Calculated properties

[r2SCAN+U] VSiO(PO4)2 in P4/ncc: root-mean-square displacement of V along one axis at 298 K = 0.072 angstrom, root-mean-square displacement of Si along one axis at 298 K = 0.076 angstrom, root-mean-square displacement of P along one axis at 298 K = 0.073 angstrom, root-mean-square displacement of O along one axis at 298 K = 0.102 angstrom
[r2SCAN+U] CuFe5O8 in F-43m: root-mean-square displacement of Cu along one axis at 298 K = 0.091 angstrom, root-mean-square displacement of Fe along one axis at 298 K = 0.071 angstrom, root-mean-square displacement of O along one axis at 298 K = 0.074 angstrom
[r2SCAN meta-GGA] BaB12H12 in P31c: root-mean-square displacement of Ba along one axis at 298 K = 0.126 angstrom, root-mean-square displacement of B along one axis at 298 K = 0.133 angstrom, root-mean-square displacement of H along one axis at 298 K = 0.189 angstrom
[r2SCAN meta-GGA] TiMnIrSi in F-43m: root-mean-square displacement of Ti along one axis at 298 K = 0.054 angstrom, root-mean-square displacement of Mn along one axis at 298 K = 0.054 angstrom, root-mean-square displacement of Ir along one axis at 298 K = 0.050 angstrom, root-mean-square displacement of Si along one axis at 298 K = 0.063 angstrom
[r2SCAN meta-GGA] Ba5Ir2O9 in P321: root-mean-square displacement of Ba along one axis at 298 K = 0.095 angstrom, root-mean-square displacement of Ir along one axis at 298 K = 0.065 angstrom, root-mean-square displacement of O along one axis at 298 K = 0.094 angstrom
[r2SCAN+rVV10] Cs3Cu2Br5 in Pnma: root-mean-square displacement of Cs along one axis at 298 K = 0.180 angstrom, root-mean-square displacement of Cu along one axis at 298 K = 0.203 angstrom, root-mean-square displacement of Br along one axis at 298 K = 0.183 angstrom
[r2SCAN meta-GGA] IrSn2 in Fm-3m: root-mean-square displacement of Ir along one axis at 298 K = 0.081 angstrom, root-mean-square displacement of Sn along one axis at 298 K = 0.080 angstrom
[r2SCAN meta-GGA] TbNiGa2 in Cmcm: root-mean-square displacement of Tb along one axis at 298 K = 0.080 angstrom, root-mean-square displacement of Ni along one axis at 298 K = 0.081 angstrom, root-mean-square displacement of Ga along one axis at 298 K = 0.086 angstrom
[r2SCAN meta-GGA] MnCo4Al5 in P4/mmm: root-mean-square displacement of Mn along one axis at 298 K = 0.063 angstrom, root-mean-square displacement of Co along one axis at 298 K = 0.059 angstrom, root-mean-square displacement of Al along one axis at 298 K = 0.063 angstrom
[r2SCAN+U] BaSrMn2O6 in P63/mmc: root-mean-square displacement of Ba along one axis at 298 K = 0.079 angstrom, root-mean-square displacement of Sr along one axis at 298 K = 0.085 angstrom, root-mean-square displacement of Mn along one axis at 298 K = 0.055 angstrom, root-mean-square displacement of O along one axis at 298 K = 0.082 angstrom
[r2SCAN+rVV10] Pa2N3Cl in C2/m: root-mean-square displacement of Pa along one axis at 298 K = 0.067 angstrom, root-mean-square displacement of N along one axis at 298 K = 0.083 angstrom, root-mean-square displacement of Cl along one axis at 298 K = 0.104 angstrom
[r2SCAN meta-GGA] Cu3AsSeS3 in Cm: root-mean-square displacement of Cu along one axis at 298 K = 0.123 angstrom, root-mean-square displacement of As along one axis at 298 K = 0.087 angstrom, root-mean-square displacement of Se along one axis at 298 K = 0.098 angstrom, root-mean-square displacement of S along one axis at 298 K = 0.098 angstrom
[r2SCAN+U] Mn4Ta2O9 in P-3c1: root-mean-square displacement of Mn along one axis at 298 K = 0.082 angstrom, root-mean-square displacement of Ta along one axis at 298 K = 0.063 angstrom, root-mean-square displacement of O along one axis at 298 K = 0.082 angstrom
[r2SCAN meta-GGA] Li6WN4 in P42/nmc: root-mean-square displacement of Li along one axis at 298 K = 0.100 angstrom, root-mean-square displacement of W along one axis at 298 K = 0.054 angstrom, root-mean-square displacement of N along one axis at 298 K = 0.075 angstrom
[r2SCAN+U] Ag2FeScO4 in P-3m1: root-mean-square displacement of Ag along one axis at 298 K = 0.103 angstrom, root-mean-square displacement of Fe along one axis at 298 K = 0.077 angstrom, root-mean-square displacement of Sc along one axis at 298 K = 0.074 angstrom, root-mean-square displacement of O along one axis at 298 K = 0.079 angstrom
[r2SCAN meta-GGA] Mg2BN2Cl in Pbca: root-mean-square displacement of Mg along one axis at 298 K = 0.107 angstrom, root-mean-square displacement of B along one axis at 298 K = 0.087 angstrom, root-mean-square displacement of N along one axis at 298 K = 0.089 angstrom, root-mean-square displacement of Cl along one axis at 298 K = 0.114 angstrom
[r2SCAN meta-GGA] AgCrZrS4 in Imma: root-mean-square displacement of Ag along one axis at 298 K = 0.124 angstrom, root-mean-square displacement of Cr along one axis at 298 K = 0.087 angstrom, root-mean-square displacement of Zr along one axis at 298 K = 0.122 angstrom, root-mean-square displacement of S along one axis at 298 K = 0.098 angstrom
[r2SCAN+rVV10] NiPS3 in C2/m: root-mean-square displacement of Ni along one axis at 298 K = 0.096 angstrom, root-mean-square displacement of P along one axis at 298 K = 0.084 angstrom, root-mean-square displacement of S along one axis at 298 K = 0.093 angstrom
[r2SCAN+rVV10] PbVO3Cl in Pnma: root-mean-square displacement of Pb along one axis at 298 K = 0.125 angstrom, root-mean-square displacement of V along one axis at 298 K = 0.087 angstrom, root-mean-square displacement of O along one axis at 298 K = 0.109 angstrom, root-mean-square displacement of Cl along one axis at 298 K = 0.113 angstrom
[r2SCAN+U] Ca2AlCrO5 in Ima2: root-mean-square displacement of Ca along one axis at 298 K = 0.078 angstrom, root-mean-square displacement of Al along one axis at 298 K = 0.062 angstrom, root-mean-square displacement of Cr along one axis at 298 K = 0.057 angstrom, root-mean-square displacement of O along one axis at 298 K = 0.080 angstrom
[r2SCAN+rVV10] In3GaSb4 in I-42m: root-mean-square displacement of In along one axis at 298 K = 0.123 angstrom, root-mean-square displacement of Ga along one axis at 298 K = 0.117 angstrom, root-mean-square displacement of Sb along one axis at 298 K = 0.111 angstrom
[r2SCAN+rVV10] NaGdCl4 in P-1: root-mean-square displacement of Na along one axis at 298 K = 0.164 angstrom, root-mean-square displacement of Gd along one axis at 298 K = 0.111 angstrom, root-mean-square displacement of Cl along one axis at 298 K = 0.143 angstrom
[r2SCAN meta-GGA] Ca3Ga2Si3O12 garnet: root-mean-square displacement of Ca along one axis at 298 K = 0.071 angstrom, root-mean-square displacement of Ga along one axis at 298 K = 0.060 angstrom, root-mean-square displacement of Si along one axis at 298 K = 0.055 angstrom, root-mean-square displacement of O along one axis at 298 K = 0.068 angstrom
[r2SCAN+rVV10] Mg2Al2Se5 in P-3m1: root-mean-square displacement of Mg along one axis at 298 K = 0.113 angstrom, root-mean-square displacement of Al along one axis at 298 K = 0.099 angstrom, root-mean-square displacement of Se along one axis at 298 K = 0.098 angstrom